First-principles data

Within ωB97M-V/SMD//B3LYP-D4, hydrolysis of the B-O bond in B(OH)F-OSi(OH)3 (a borosilicate glass cluster model) by water in aqueous solution (associative reaction in pure water with 3 more waters included explicitly) (remark: this method missed its lab check) is found to have a reactant-complex free energy at 25 °C, referenced to the free reactants of 7.7 kJ mol⁻¹, a free energy of the B–O bond-forming transition state TS1 relative to the isolated reactants at 25 °C of 19.2 kJ mol⁻¹, a free energy of intermediate 1 (adduct) at 25 °C with respect to the separated reactants of 2.6 kJ mol⁻¹, a Gibbs energy ΔG of the 2nd intermediate (addition complex) relative to the infinitely separated reactants at 25 °C of 12.6 kJ mol⁻¹, a Gibbs free energy of the third intermediate (adduct) relative to the separated reactants at 25 °C of 23.2 kJ mol⁻¹ and a ΔG(TS4) vs. separated reactants (B–O cleavage, 25 °C) of 29.0 kJ mol⁻¹.

Within ωB97M-V/SMD//B3LYP-D4, the SiF2O(SiH2O)2 ring + OH⁻ reaction (aqueous, Si-O cleavage at SiF2-O, strained SiO2 cluster model) (extra explicit waters: 3, etchant: 1 M, mechanism: associative) (remark: this method missed its lab check) is found to have a reactant-complex free energy at 25 °C, referenced to the free reactants of 26.3 kJ mol⁻¹, a relative Gibbs energy of TS1 (Si-O bond forming and H transfer, 25 °C, separated reactants taken as zero) of 28.1 kJ mol⁻¹, a ΔG(INT) vs. separated reactants (adduct, 25 °C) of -56.4 kJ mol⁻¹, a Gibbs energy at 25 °C of the second transition state, where the silicon–oxygen bond breaks, referenced to infinitely separated reactants of -19.2 kJ mol⁻¹ and a G(product complex) − G(separated reactants) at 25 °C of -72.8 kJ mol⁻¹.

the cleavage of the Si–O bond in SiF3-OSi(CH3)3 (a model cluster for a silylated oxide or low-k dielectric) by aqueous HF2⁻ (extra explicit waters: 3, etchant: 1 M, mechanism: associative) was studied in LC-ωPBE-D3(BJ)/SMD//B3LYP-D4 (remark: this method missed its lab check), where its reactant-complex free energy at 25 °C, referenced to the free reactants equals 34.7 kJ mol⁻¹, its free energy of intermediate 1 (adduct) at 25 °C with respect to the separated reactants equals -6.2 kJ mol⁻¹, its TS2 free energy at 25 °C referenced to infinitely separated reactants (Si-F bond forming, 4 H transfers) equals 25.1 kJ mol⁻¹, its Gibbs energy ΔG of the 2nd intermediate (addition complex) relative to the infinitely separated reactants at 25 °C equals -22.9 kJ mol⁻¹, its relative Gibbs energy of TS3 (Si-O scission, 25 °C, separated reactants = 0) equals 5.8 kJ mol⁻¹ and its G(product complex) − G(separated reactants) at 25 °C equals -18.1 kJ mol⁻¹.

Within ωB97M-V/SMD//B3LYP-D4, Si–O bond cleavage in Si(OSiH3)(OH)2-OSiH3 (a cluster model of SiO2) by HF together with H3O⁺ in aqueous solution (associative reaction path, 1 M etchant as a preformed complex, 3 added explicit waters) (remark: this method missed its lab check) is found to have a reactant-complex free energy at 25 °C, referenced to the free reactants of 33.3 kJ mol⁻¹, a G(TS1) − ΣG(isolated reactants) at 25 °C (Si–F bond formation and 3 H transfers) of 67.7 kJ mol⁻¹, a free energy of intermediate 1 (adduct) at 25 °C with respect to the separated reactants of 19.2 kJ mol⁻¹, a ΔG of TS2 vs. separated reactants (H transfer, 25 °C) of 53.8 kJ mol⁻¹, a Gibbs energy ΔG of the 2nd intermediate (addition complex) relative to the infinitely separated reactants at 25 °C of 45.9 kJ mol⁻¹ and a ΔG‡ for H transfer via TS3 measured from the separated reactants at 25 °C of 48.4 kJ mol⁻¹.

the reaction Si(OH)3-OHf(OH)3 + HF + H3O⁺ (aqueous Si–O cleavage, Hf silicate cluster model) (associative reaction path, 1 M etchant as a preformed complex, 3 added explicit waters) was studied in ωB97M-V/C-PCM//B3LYP-D4 (remark: this method missed its lab check; includes the metal's uptake of water; the metal may hold too few waters; forms with a further bridge, which can be much lower, were left out), where its reactant-complex free energy at 25 °C, referenced to the free reactants equals -104.8 kJ mol⁻¹, its free energy of intermediate 1 (adduct) at 25 °C with respect to the separated reactants equals -82.4 kJ mol⁻¹, its free energy of the second transition state (2 hydrogen transfers) with respect to the isolated reactants at 25 °C equals -51.3 kJ mol⁻¹, its Gibbs energy ΔG of the 2nd intermediate (addition complex) relative to the infinitely separated reactants at 25 °C equals -98.8 kJ mol⁻¹, its relative Gibbs energy of TS3 (Si-O scission, 25 °C, separated reactants = 0) equals -70.2 kJ mol⁻¹ and its G(product complex) − G(separated reactants) at 25 °C equals -99.8 kJ mol⁻¹.

the aqueous cleavage of the Si-N bond of Si(NH2)2F-NHSiH3 (a cluster model of silicon nitride) by acid hydrolysis with H3O⁺ (6 further explicit waters, etchant at 1 mol/L, associative path) was studied in LC-ωPBE-D3(BJ)/SMD//B3LYP-D4 (remark: this method missed its lab check), where its reactant-complex free energy at 25 °C, referenced to the free reactants equals 1.5 kJ mol⁻¹, its free energy of the Si–O bond-forming transition state TS1 relative to the isolated reactants at 25 °C equals 15.3 kJ mol⁻¹, its free energy of intermediate 1 (adduct) at 25 °C with respect to the separated reactants equals -17.6 kJ mol⁻¹, its Gibbs energy ΔG of the 2nd intermediate (addition complex) relative to the infinitely separated reactants at 25 °C equals -23.0 kJ mol⁻¹, its Gibbs free energy change at 25 °C from the separated reactants to the third transition state (2 H transfers) equals -24.3 kJ mol⁻¹ and its Gibbs free energy of the third intermediate (adduct) relative to the separated reactants at 25 °C equals -63.2 kJ mol⁻¹.

Within r²SCAN-D4/SMD//B3LYP-D4, the aqueous cleavage of the Si-N bond of Si(NHSiH3)(NH2)2-NHSiH3 (a cluster model of silicon nitride) by water (helped by H3PO4) (3 further explicit waters, etchant at 1 mol/L, associative path) (remark: this method missed its lab check) is found to have a reactant-complex free energy at 25 °C, referenced to the free reactants of -19.7 kJ mol⁻¹, a free energy of the Si–O bond-forming transition state TS1 relative to the isolated reactants at 25 °C of 14.6 kJ mol⁻¹, a free energy of intermediate 1 (adduct) at 25 °C with respect to the separated reactants of -8.3 kJ mol⁻¹, a ΔG of TS2 vs. separated reactants (H transfer, 25 °C) of -5.4 kJ mol⁻¹, a Gibbs energy ΔG of the 2nd intermediate (addition complex) relative to the infinitely separated reactants at 25 °C of -2.2 kJ mol⁻¹ and a Gibbs free energy of the third intermediate (adduct) relative to the separated reactants at 25 °C of -58.2 kJ mol⁻¹.

Si–Si bond breaking by HF attack on SiH2(OH)-SiH(SiH3)2 in water (cluster model for Si) (extra explicit waters: 3, etchant: 1 M, mechanism: associative) was studied in LC-ωPBE-D3(BJ)/SMD//B3LYP-D4 (remark: this method missed its lab check), where its reactant-complex free energy at 25 °C, referenced to the free reactants equals 19.9 kJ mol⁻¹, its relative Gibbs energy of TS1 (Si-F bond forming and H transfer, 25 °C, separated reactants taken as zero) equals 58.6 kJ mol⁻¹, its free energy of intermediate 1 (adduct) at 25 °C with respect to the separated reactants equals 51.6 kJ mol⁻¹, its ΔG‡ of TS2 (Si–Si scission, 25 °C) measured from the separated reactants equals 88.8 kJ mol⁻¹, its G(INT2) − G(separated reactants) at 25 °C (bond broken, new group on the center) equals 73.0 kJ mol⁻¹ and its Gibbs free energy change at 25 °C from the separated reactants to the third transition state (3 H transfers) equals 76.9 kJ mol⁻¹.

Si–O bond cleavage in Si(OH)2F-OH by HF with H3O⁺ in aqueous solution (associative reaction path, 1 M etchant as a preformed complex, 3 added explicit waters) was studied in ωB97M-V/SMD//B3LYP-D4 (remark: this method missed its lab check), where its reactant-complex free energy at 25 °C, referenced to the free reactants equals 20.7 kJ mol⁻¹, its relative Gibbs energy of TS1 (Si-F bond forming and H transfer, 25 °C, separated reactants taken as zero) equals 46.1 kJ mol⁻¹, its free energy of intermediate 1 (adduct) at 25 °C with respect to the separated reactants equals 27.5 kJ mol⁻¹, its Gibbs energy ΔG of the 2nd intermediate (addition complex) relative to the infinitely separated reactants at 25 °C equals 10.2 kJ mol⁻¹, its relative Gibbs energy of TS3 (Si-O scission, 25 °C, separated reactants = 0) equals 19.7 kJ mol⁻¹ and its G(product complex) − G(separated reactants) at 25 °C equals 1.0 kJ mol⁻¹.

Within ωB97M-V/C-PCM//B3LYP-D4, the aqueous cleavage of the Si-O bond of Si(CH3)3-OCH2CH3 by water (3 further explicit waters, in pure water, direct path with no adduct) (remark: this method missed its lab check) is found to have a reactant-complex free energy at 25 °C, referenced to the free reactants of 26.4 kJ mol⁻¹, a transition-state free energy relative to infinitely separated reactants at 25 °C (new Si–O bond forms as old Si–O bond breaks, with 4 H transfers) of 150.7 kJ mol⁻¹ and a G(product complex) − G(separated reactants) at 25 °C of 15.2 kJ mol⁻¹.

Within r²SCAN-D4/SMD//B3LYP-D4, the rupture of the Si–O linkage in an anionic cluster model of borosilicate glass, Si(OH)3-OB(OH)3⁻, by HF with water as solvent (extra explicit waters: 3, etchant: 1 M, mechanism: associative) (remark: this method missed its lab check) is found to have a reactant-complex free energy at 25 °C, referenced to the free reactants of -10.7 kJ mol⁻¹, a relative Gibbs energy of TS1 (Si-F bond forming and H transfer, 25 °C, separated reactants taken as zero) of 47.1 kJ mol⁻¹, a ΔG(INT) vs. separated reactants (adduct, 25 °C) of 6.0 kJ mol⁻¹, a Gibbs energy at 25 °C of the second transition state, where the silicon–oxygen bond breaks, referenced to infinitely separated reactants of 11.6 kJ mol⁻¹ and a G(product complex) − G(separated reactants) at 25 °C of -19.0 kJ mol⁻¹.

Within r²SCAN-D4/SMD//B3LYP-D4, the aqueous cleavage of the Si-Ge bond of SiH(GeH3)2-GeH3 (a cluster model of SiGe) by HF2⁻ (3 further explicit waters, etchant at 1 mol/L, associative path) (remark: this method missed its lab check) is found to have a reactant-complex free energy at 25 °C, referenced to the free reactants of 28.0 kJ mol⁻¹, a G(TS1) − ΣG(isolated reactants) at 25 °C (Si–F bond formation and 2 H transfers) of 67.1 kJ mol⁻¹, a free energy of intermediate 1 (adduct) at 25 °C with respect to the separated reactants of 56.6 kJ mol⁻¹, a G(INT2) − G(separated reactants) at 25 °C (bond broken, new group on the center) of 86.4 kJ mol⁻¹, a Gibbs free energy change from the separate reactants to transition state 3 (forming the Si–F bond and transferring H) at 25 °C of 90.2 kJ mol⁻¹ and a ΔG(INT3) vs. separated reactants (bond broken, new group on the center, 25 °C) of 85.5 kJ mol⁻¹.

Within ωB97M-V/SMD//B3LYP-D4, the aqueous cleavage of the Hf-O bond of Hf(OH)3-OZr(OH)3 (a cluster model of doped or mixed HfO2) by HF2⁻ (3 extra explicit H2O, [etchant] = 1 M, incoming ligand coordinates to the metal first) (remark: this method missed its lab check; includes the metal's uptake of water; the metal may hold too few waters; forms with a further bridge, which can be much lower, were left out) is found to have a reactant-complex free energy at 25 °C, referenced to the free reactants of -63.4 kJ mol⁻¹, a free energy of the Hf–F bond-forming transition state TS1 relative to the isolated reactants at 25 °C of -45.3 kJ mol⁻¹, a ΔG of the first intermediate (bond unbroken, new non-aqua ligand on the metal) vs. separated reactants at 25 °C of -104.8 kJ mol⁻¹, a free energy of the second transition state (Hf–F bond formation and hydrogen transfer) with respect to the isolated reactants at 25 °C of -64.1 kJ mol⁻¹, a free energy of intermediate 2, with the bond unbroken and a new non-aqua ligand on the metal centre, relative to the isolated reactants at 25 °C of -142.9 kJ mol⁻¹ and a Gibbs free energy change at 25 °C from the separated reactants to the third transition state (2 H transfers) of -104.9 kJ mol⁻¹.

Within LC-ωPBE-D3(BJ)/SMD//B3LYP-D4, the aqueous cleavage of the Sn-O bond of Sn(OH)3-OZn(OH)(H2O)2 (a cluster model of an oxide of In, Ga, Zn or Sn, such as IGZO or ITO) by H3PO4 (3 extra explicit H2O, [etchant] = 1 M, incoming ligand coordinates to the metal first) (remark: this method missed its lab check; includes the metal's uptake of water; the metal may hold too few waters; forms with a further bridge, which can be much lower, were left out) is found to have a reactant-complex free energy at 25 °C, referenced to the free reactants of -110.4 kJ mol⁻¹, a ΔG of the first intermediate (bond unbroken, new non-aqua ligand on the metal) vs. separated reactants at 25 °C of -142.9 kJ mol⁻¹, a free energy of intermediate 2, with the bond unbroken and a new non-aqua ligand on the metal centre, relative to the isolated reactants at 25 °C of -111.9 kJ mol⁻¹, a relative Gibbs energy of TS3 (Sn-O scission, 25 °C, separated reactants = 0) of -96.5 kJ mol⁻¹ and a G(product complex) − G(separated reactants) at 25 °C of -104.0 kJ mol⁻¹.

Within r²SCAN-D4/SMD//B3LYP-D4, Si–O bond cleavage in Si(OSiH3)2(OCH3)-OSiH3 (a cluster model of SiO2) by OH⁻ in aqueous solution (extra explicit waters: 3, etchant: 1 M, mechanism: associative) (remark: this method missed its lab check) is found to have a reactant-complex free energy at 25 °C, referenced to the free reactants of 34.3 kJ mol⁻¹, a free energy of the Si–O bond-forming transition state TS1 relative to the isolated reactants at 25 °C of 50.9 kJ mol⁻¹, a ΔG(INT) vs. separated reactants (adduct, 25 °C) of 0.8 kJ mol⁻¹, a Gibbs energy at 25 °C of the second transition state, where the silicon–oxygen bond breaks, referenced to infinitely separated reactants of 27.4 kJ mol⁻¹ and a G(product complex) − G(separated reactants) at 25 °C of -15.6 kJ mol⁻¹.

Within PBE0-D3(BJ)/SMD//B3LYP-D4, H3PO4 attack in water that cleaves the Si–N bond at the Si(OH)-NH corner of a Si4(NH)6 cage (a model of silicon nitride with the other corners H-capped) (extra explicit waters: 3, etchant: 1 M, mechanism: associative) (remark: this method missed its lab check) is found to have a reactant-complex free energy at 25 °C, referenced to the free reactants of -29.1 kJ mol⁻¹, a free energy of the Si–O bond-forming transition state TS1 relative to the isolated reactants at 25 °C of -8.8 kJ mol⁻¹, a ΔG(INT) vs. separated reactants (adduct, 25 °C) of -35.8 kJ mol⁻¹, a Gibbs energy at 25 °C of the second transition state, where the silicon–nitrogen bond breaks, referenced to infinitely separated reactants of -19.8 kJ mol⁻¹ and a G(product complex) − G(separated reactants) at 25 °C of -130.6 kJ mol⁻¹.

Within ωB97M-V/SMD//B3LYP-D4, the cleavage of the B–F bond of [B(OH)F2-F]⁻ by OH⁻ in water (reactants plus 3 explicit H2O, etchant conc. 1 M, dissociative mechanism) (remark: this method missed its lab check; continuum solvation is poor at so high a charge) is found to have a reactant-complex free energy at 25 °C, referenced to the free reactants of 32.1 kJ mol⁻¹, a Gibbs energy of the first transition state relative to the separated reactants (B-F breaks, 25 °C) of 80.6 kJ/mol, a Gibbs free energy of the intermediate (bond cleaved, nothing in its place) relative to the separated reactants at 25 °C of 64.5 kJ mol⁻¹, a free energy of the second transition state (formation of the B–O bond) relative to the isolated reactants at 25 °C of 83.4 kJ mol⁻¹ and a G(product complex) − G(separated reactants) at 25 °C of -7.9 kJ mol⁻¹.

Within LC-ωPBE-D3(BJ)/SMD//B3LYP-D4, the aqueous cleavage of the Si-O bond of Si(CH3)3-OSi(OH)3 (a cluster model of a silylated oxide or low-k film) by H3PO4 (3 extra explicit H2O, [etchant] = 1 M, direct route, no adduct) (remark: this method missed its lab check) is found to have a reactant-complex free energy at 25 °C, referenced to the free reactants of 15.5 kJ mol⁻¹, a Gibbs energy of the transition state relative to the separated reactants (Si-O forms, Si-O breaks and H transfer, 25 °C) of 106.0 kJ/mol and a G(product complex) − G(separated reactants) at 25 °C of 11.4 kJ mol⁻¹.

the aqueous cleavage of the Si-O bond of Si(OH)3-OSiH3 (a cluster model of SiO2) by water (helped by H2PO4⁻) (3 further explicit waters, etchant at 1 mol/L, associative path) was studied in LC-ωPBE-D3(BJ)/SMD//B3LYP-D4 (remark: this method missed its lab check), where its reactant-complex free energy at 25 °C, referenced to the free reactants equals 10.7 kJ mol⁻¹, its free energy of the Si–O bond-forming transition state TS1 relative to the isolated reactants at 25 °C equals 52.2 kJ mol⁻¹, its free energy of intermediate 1 (adduct) at 25 °C with respect to the separated reactants equals 40.8 kJ mol⁻¹, its ΔG of TS2 vs. separated reactants (H transfer, 25 °C) equals 49.4 kJ mol⁻¹, its Gibbs energy ΔG of the 2nd intermediate (addition complex) relative to the infinitely separated reactants at 25 °C equals 49.2 kJ mol⁻¹ and its ΔG(isolated reactants → TS3) at 25 °C with Si-O bond breaking and H transfer in TS3 equals 52.9 kJ mol⁻¹.

aqueous-phase Si–N bond breaking by HCl in silicon nitride modeled by the SiF3-N(SiH3)2 cluster (associative reaction path, 1 M etchant as a preformed complex, 3 added explicit waters) was studied in LC-ωPBE-D3(BJ)/SMD//B3LYP-D4 (remark: this method missed its lab check), where its reactant-complex free energy at 25 °C, referenced to the free reactants equals 28.8 kJ mol⁻¹, its free energy of the Si–O bond-forming transition state TS1 relative to the isolated reactants at 25 °C equals 48.9 kJ mol⁻¹, its free energy of intermediate 1 (adduct) at 25 °C with respect to the separated reactants equals 38.2 kJ mol⁻¹, its ΔG of TS2 vs. separated reactants (H transfer, 25 °C) equals 42.3 kJ mol⁻¹, its Gibbs energy ΔG of the 2nd intermediate (addition complex) relative to the infinitely separated reactants at 25 °C equals 41.1 kJ mol⁻¹ and its ΔG‡ for H transfer via TS3 measured from the separated reactants at 25 °C equals 47.6 kJ mol⁻¹.

Within LC-ωPBE-D3(BJ)/SMD//B3LYP-D4, the cleavage of the Al–O bond of the aluminum silicate cluster model Al(OH)2(H2O)-OSi(OH)3 by H2PO4⁻ in water (3 extra explicit H2O, [etchant] = 1 M, incoming ligand coordinates to the metal first) (remark: this method missed its lab check; includes the metal's uptake of water; the metal may hold too few waters; forms with a further bridge, which can be much lower, were left out) is found to have a reactant-complex free energy at 25 °C, referenced to the free reactants of -27.8 kJ mol⁻¹, a relative Gibbs energy of TS1 (Al-O bond forming and H transfer, 25 °C, separated reactants taken as zero) of -3.5 kJ mol⁻¹, a ΔG of the first intermediate (bond unbroken, new non-aqua ligand on the metal) vs. separated reactants at 25 °C of -58.6 kJ mol⁻¹, a free energy of intermediate 2, with the bond unbroken and a new non-aqua ligand on the metal centre, relative to the isolated reactants at 25 °C of -24.5 kJ mol⁻¹, a relative Gibbs energy of TS3 (Al-O scission, 25 °C, separated reactants = 0) of -15.1 kJ mol⁻¹ and a G(product complex) − G(separated reactants) at 25 °C of -40.4 kJ mol⁻¹.

Within PBE0-D3(BJ)/SMD//B3LYP-D4, the SiH2(GeH3)-GeH3 + H2O2 reaction in water (Si–Ge bond oxidation, cluster model of SiGe) (reactants plus 3 explicit H2O, etchant conc. 1 M, multistep oxidative route) (remark: this method missed its lab check) is found to have a reactant-complex free energy at 25 °C, referenced to the free reactants of 29.3 kJ mol⁻¹, a ΔG(INT) vs. separated reactants (adduct, 25 °C) of 99.6 kJ mol⁻¹, a Gibbs free energy of TS2 (Ge–O bond formation, Si–Ge and O–O bond cleavage, H transfer) relative to the separated reactants at 25 °C of 115.1 kJ mol⁻¹ and a G(product complex) − G(separated reactants) at 25 °C of -374.8 kJ mol⁻¹.

Within DLPNO-CCSD(T)/CBS//B3LYP-D4 plus ωB97M-V/SMD solvation, HF2⁻-induced rupture of the Si–Cl bond of SiCl3-Cl in aqueous media (extra explicit waters: 3, etchant: 1 M, mechanism: associative) (remark: this method missed its lab check) is found to have a reactant-complex free energy at 25 °C, referenced to the free reactants of 35.6 kJ mol⁻¹, a free energy of the Si–F bond-forming transition state TS1 relative to the isolated reactants at 25 °C of 45.7 kJ mol⁻¹, a ΔG(INT) vs. separated reactants (adduct, 25 °C) of -20.5 kJ mol⁻¹, a Gibbs energy at 25 °C of the second transition state, where the silicon–chlorine bond breaks, referenced to infinitely separated reactants of -9.8 kJ mol⁻¹ and a G(product complex) − G(separated reactants) at 25 °C of -73.1 kJ mol⁻¹.

the aqueous cleavage of the Si-H bond of Si(OSiH3)3-H (a cluster model of silicon's native oxide) by HF with H3O⁺ (associative reaction path, 1 M etchant as a preformed complex, 3 added explicit waters) was studied in PBE0-D3(BJ)/SMD//B3LYP-D4 (remark: this method missed its lab check), where its reactant-complex free energy at 25 °C, referenced to the free reactants equals 38.8 kJ mol⁻¹, its G(TS1) − ΣG(isolated reactants) at 25 °C (Si–F bond formation and 2 H transfers) equals 77.4 kJ mol⁻¹, its ΔG(INT) vs. separated reactants (adduct, 25 °C) equals 72.0 kJ mol⁻¹, its Gibbs free energy of TS2 (Si–H bond cleavage with H transfer) relative to the separated reactants at 25 °C equals 97.6 kJ mol⁻¹ and its G(product complex) − G(separated reactants) at 25 °C equals -60.5 kJ mol⁻¹.